Simulation summary

Formula, System, Functional, Remark, "O 1s binding energy (referenced to the vacuum level of the adsorbate-free surface, calibrated to one measured line) [eV]", XPS chemical shift of O 1s from the substrate component [eV]
amorphous Al2O3 with 7.2 OH per nm², "O atom (bonded to C, and to Al of the surface; accepting an H bond from O) of intact adsorbed 2,2,6,6-tetramethyl-3,5-heptanedione (enol), coverage 0.45 per nm²", PBEsol ΔSCF on r²SCAN+rVV10 geometries, "its lab check passed, but had no case like this; one small patch, and a learned potential made the glass; the surface is metastable, as it has a lower form", 537.58, 1.54
bare (1̄11) surface of monoclinic ZrO₂, "surface O atom (bonded to 2 Zr, and to Si of the adsorbate; 0.1 Å above the adsorbate-free surface's top heavy atom) beside reacted SiBr4 (split into Br3Si (on O and Zr) and Br (on Zr)), adsorbed at an areal density of 0.75/nm²", HSE06 ΔSCF on r²SCAN+rVV10 geometries, "its lab check passed, but had no case like this; other products may be lower", 536.69, 1.51
"hydroxyl-free, siloxane-reconstructed α-quartz SiO₂(0001) surface", "surface O atom (bonded to Si, and to Hf of the adsorbate; 1.5 Å above the adsorbate-free surface's top heavy atom) beside the adsorbed product of the step Hf(NEtMe)4 → Hf(NEtMe)3* + NEtMe*, adsorbed at an areal density of 0.70/nm²", HSE06 ΔSCF on r²SCAN+rVV10 geometries, "its lab check passed, but had no case like this; the product may have lower forms", 535.58, -2.72
amorphous HfO2 with 6.7 OH per nm², "surface O atom (bonded to 3 Hf; 3.8 Å below the adsorbate-free surface's top heavy atom) beside reacted Al(NMe2)3 (turned into C6H19AlN3 (with H from the slab, on Hf and O)), coverage 0.84 per nm²", PBEsol ΔSCF on r²SCAN+rVV10 geometries, "its lab check passed, but had no case like this; one small patch, and a learned potential made the glass; other products may be lower", 534.47, -0.04